Computed values

Within HSE06, Li2MgHfNb2W3O18 (P3) is found to have a computed band gap of 4.6 eV.